Computed values

| Crystal | Symmetry | Case | Method | Remark | M_tot(with vacancy) − M_tot(pristine) [μB] |
|---|---|---|---|---|---|
| Cd3Se2S | Cc | neutral Se vacancy | r2SCAN+rVV10 | - | 0.00 |
| molybdenum sesquioxide | R-3c | neutral molybdenum vacancy defect (v_Mo) | r2SCAN+U | - | 0.00 |
| ZnGa2GeN4 | I-42m | neutral nitrogen vacancy defect (v_N) | DFT-r2SCAN | - | 1 |
| erbium titanate | Fd-3m | neutral oxygen vacancy defect (v_O) | DFT-r2SCAN | 4f moments left out | 0.00 |